Calculations on LaPbO2Br (space group #107) (+2% (001) biaxial strain) with DFT-r2SCAN yield a relative change in the (001) interplanar spacing of -2.508 %. With DFT-HSE06, we obtain for Ag2Au2SnSb (space group P4mm) a density of states within about 0.2 eV of the Fermi energy of 0.258 states/eV per atom. Calculations on In4PAsBi2 (space group #111) with DFT-PBEsol yield a C44 of 22.28 GPa, a Poisson's ratio (Voigt–Reuss–Hill average) of 0.321, a longitudinal wave speed c_L in a polycrystal of 3.324 km s⁻¹, a shear sound speed (polycrystalline) of 1.705 km s⁻¹ and a θ_D from elastic constants of 179.2 K. With DFT-PBEsol, we obtain for BaSc2HfO6 (barium scandium hafnium oxide) (space group #146) an ε_∞ (isotropic average) of 4.682, a polarization-averaged long-wavelength refractive index of 2.164 and a birefringence n_∥ − n_⊥ relative to the optic axis of -0.067. Calculations on In5AlAs2Sb4 (space group #156) (-2% (0001) biaxial strain) with DFT-r2SCAN yield a lattice constant a of 4.395 Å, a lattice parameter c of 22.26 Å, a ρ of 5.520 g/cm3, a ⟨d_NN⟩ of 2.684 Å, a minimum distance from Al to its nearest neighbors of 2.454 Å and a distance from aluminum to the furthest atom in its first coordination sphere of 2.621 Å. With DFT-PBEsol, we obtain for ordered Rb0.5K1.5S (space group #115) an average volume per atom of 34.2 Å^3/atom. Calculations on L12 Co3Pt with MS-B86bl yield a net spin moment of 1.54 Bohr magnetons per atom. Calculations on CuZnBi (space group Cmcm) with DFT (LDA) yield a density of states within about 0.2 eV of the Fermi energy of 0.284 states/eV per atom.